DFT results

Task: estimate the r2SCAN meta-GGA result for B diffusion in bulk bcc W (remark: this method missed its lab check).
Answer: activation energy including any defect formation 1.70 eV

Q: What does RPBE give for Al self-diffusion along the Σ5 (001) twist grain boundary in fcc Al (remark: the same calculation in r2SCAN missed its lab check)?
A: The activation energy including any defect formation (along [310]) is 0.54 eV, the activation energy including any defect formation (along [-130]) is 0.56 eV and the activation energy in the easiest direction minus the bulk's is -0.71 eV.

Q: What does DFT (PBEsol) give for H diffusion along the Σ5 (310)[001] symmetric tilt grain boundary in fcc Rh (remark: the same calculation in r2SCAN missed its lab check)?
A: The activation energy including any defect formation (along [001]) is 0.18 eV, the activation energy including any defect formation (along [1-30]) is 0.11 eV, the activation energy in the easiest direction minus the bulk's is -0.38 eV and the activation energy in the easiest direction minus the bulk's, plus the segregation energy is -0.73 eV.

Task: estimate the r2SCAN meta-GGA result for Cu self-diffusion along the Σ11 (332)[1-10] symmetric tilt grain boundary in fcc Cu (remark: this method missed its lab check).
Answer: activation energy including any defect formation (along [1-10]) 1.15 eV, activation energy including any defect formation (along [11-3]) 1.45 eV and activation energy in the easiest direction minus the bulk's -0.81 eV

Q: What does RPBE give for Cl diffusion along the bcc Mo Σ3[1-10](112) STGB (remark: the same calculation in r2SCAN missed its lab check)?
A: The activation energy including any defect formation (along [1-10]) is 2.44 eV, the activation energy including any defect formation (along [11-1]) is 2.44 eV, the activation energy in the easiest direction minus the bulk's is -0.56 eV and the activation energy in the easiest direction minus the bulk's, plus the segregation energy is -1.11 eV.

Task: estimate the RPBE result for Rh self-diffusion along the coincidence interface of Rh(111) with Si-terminated 3C-SiC(111) (matched at 4:3 surface cells, rotated by 30°, SiC strained by 0.7% and 0.7%) (remark: the same calculation in r2SCAN missed its lab check; an idealized interface; may depend on the cell's width).
Answer: activation energy including any defect formation (along [-101]) 2.85 eV and activation energy including any defect formation (along [1-21]) 2.85 eV

Q: What does r2SCAN meta-GGA give for self-diffusion in the ruthenium crystal lattice (remark: this method missed its lab check)?
A: The activation energy including any defect formation is 5.27 eV.

Q: What does r2SCAN meta-GGA give for Ni diffusion in the Σ9 symmetric tilt grain boundary of fcc Ag with (221) boundary plane and [1-10] tilt axis (remark: this method missed its lab check)?
A: The activation energy including any defect formation (along [1-10]) is 0.71 eV and the activation energy including any defect formation (along [11-4]) is 1.11 eV.

Task: estimate the DFT (PBEsol) result for Re diffusion in fcc Ir (bulk) (remark: the same calculation in r2SCAN missed its lab check; not relaxed in its magnetic state).
Answer: activation energy including any defect formation 5.46 eV

Task: estimate the DFT (PBEsol) result for Mo self-diffusion along the coincidence interface of Mo(110) with Ta-terminated WC-type TaN(0001) (matched at 15:14 surface cells, rotated by 0.4°, TaN strained by 1.4% and -0.7%) (remark: the same calculation in r2SCAN missed its lab check; an idealized interface).
Answer: activation energy including any defect formation (along [-111]) 4.14 eV and activation energy including any defect formation (along [1-12]) 3.86 eV

Q: What does DFT (PBEsol) give for C diffusion along the Σ5 (210)[001] symmetric tilt grain boundary in bcc Nb (remark: the same calculation in r2SCAN missed its lab check)?
A: The activation energy including any defect formation (along [001]) is 1.54 eV, the activation energy including any defect formation (along [1-20]) is 2.17 eV, the activation energy in the easiest direction minus the bulk's is 0.10 eV and the activation energy in the easiest direction minus the bulk's, plus the segregation energy is -0.84 eV.

Task: estimate the r2SCAN meta-GGA result for Cu self-diffusion along the coincidence interface of Cu(111) with W(110) (matched at 10:8 surface cells, rotated by 5.3°, W strained by -0.3% and -2.3%) (remark: this method missed its lab check; an idealized interface).
Answer: activation energy including any defect formation (along [-101]) 1.85 eV, activation energy including any defect formation (along [1-21]) 1.72 eV and activation energy in the easiest direction minus the bulk's -0.24 eV

Q: What does rev-vdW-DF2 give for Rh self-diffusion along the coincidence interface of Rh(111) with two sheets of graphene (matched at 13:16 surface cells, rotated by 13.9°, graphene strained by -1.6% and -1.6%) (remark: the same calculation in r2SCAN missed its lab check; an idealized interface)?
A: The activation energy including any defect formation (along [-101]) is 1.92 eV, the activation energy including any defect formation (along [1-21]) is 1.92 eV and the activation energy in the easiest direction minus the bulk's is -1.88 eV.

Task: estimate the r2SCAN meta-GGA result for Rh self-diffusion along the coincidence interface of Rh(111) with Ti(0001) (matched at 16:13 surface cells, rotated by 13.9°, Ti strained by 1.6% and 1.6%) (remark: this method missed its lab check; an idealized interface; metastable, as the host can rebuild around the defect; a lower path may exist).
Answer: activation energy including any defect formation (along [-101]) 3.09 eV and activation energy including any defect formation (along [1-21]) 3.09 eV

Task: estimate the RPBE+D4 result for Cu self-diffusion along the coincidence interface of Cu(111) with two sheets of 2H-MoS2 (matched at 19:12 surface cells, rotated by 6.6°, MoS2 strained by -0.2% and -0.2%) (remark: the same calculation in r2SCAN missed its lab check; an idealized interface).
Answer: activation energy including any defect formation (along [-101]) 1.52 eV, activation energy including any defect formation (along [1-21]) 1.52 eV and activation energy in the easiest direction minus the bulk's -1.00 eV

Q: What does DFT (PBEsol) give for Rh self-diffusion along the coincidence interface of Rh(111) with bcc Ta(110) (matched at 6:5 surface cells, rotated by 19.5°, Ta strained by -0.4% and -2.4%) (remark: the same calculation in r2SCAN missed its lab check; an idealized interface; metastable, as the host can rebuild around the defect)?
A: The activation energy including any defect formation (along [-101]) is 3.49 eV and the activation energy including any defect formation (along [1-21]) is 3.49 eV.